Simulation summary

We ran HSE06 on a (2 1 0)-oriented surface of As2 Ba2 S5 (Pca2₁, #29) (outermost layer half a plane of As₂S₁₀, subsurface AsS, from the bulk band edges) and found that its ionization energy is 5.39 eV.
We ran HSE06 on the (10-14) surface of calcite-type GaBO3 (R-3c) (ending in O over GaBO, from the bulk band edges) and found that its ionization energy is 9.35 eV.
When a (1 1 1)-oriented surface of double perovskite Ba₂YTaO₆ (Fm3̄m, #225) (outermost layer half a plane of Y, subsurface BaO₃, from the bulk band edges) is calculated with HSE06, the ionization energy is 3.73 eV.
When the (010) surface of BaCu(PO4)F (P212121) (ending in half a plane of O over half a plane of O, Cu, O, P, F, BaO, BaO, F, P, O, Cu, 2 O, 2 O and Cu, from the bulk band edges) is calculated with r²SCAN, the ionization energy is 6.47 eV.
When the (021) surface of SrNiRuO6 (C2) (ending in O over Ni, from the bulk band edges) is calculated with r2SCAN+U, the ionization energy is 5.32 eV.
We ran HSE06 on a (1 1 0)-oriented surface of Co1 Cr4 Ni1 S8 (F4̄3m, #216) (outermost layer 2 S, subsurface 2 Cr, from the bulk band edges) and found that its ionization energy is 6.37 eV.
When a (1 0 0)-oriented surface of Ca2 O8 Sn3 (C2/m, #12) (outermost layer Ca, subsurface 4 O, from the bulk band edges) is calculated with HSE06, the ionization energy is 5.27 eV.
When a (1 1 0)-oriented surface of Ga1 N1 O1 Zn1 (Pca2₁, #29) (outermost layer GaN, subsurface GaN, from the bulk band edges) is calculated with HSE06, the ionization energy is 6.72 eV.